Simulation summary

Compound & Symmetry & Functional & Result \\
\hline
Hf4ZrC5 & I4/m & r2SCAN meta-GGA & density of states at the Fermi level with spin-orbit coupling 0.12 per eV per atom; cohesive energy per atom with spin-orbit coupling (SOC) 7.84 eV/atom \\
NbAuB & Cmcm & r2SCAN meta-GGA & density of states at the Fermi level with spin-orbit coupling 0.32 per eV per atom \\
Mg$_3$CuAu$_{12}$ & P4/mmm & r2SCAN meta-GGA & density of states at the Fermi level with spin-orbit coupling 0.33 per eV per atom \\
Ti$_6$PtZn$_5$ & Cmmm & r2SCAN meta-GGA & density of states at the Fermi level with spin-orbit coupling 0.56 per eV per atom; cohesive energy per atom with spin-orbit coupling (SOC) 3.75 eV/atom \\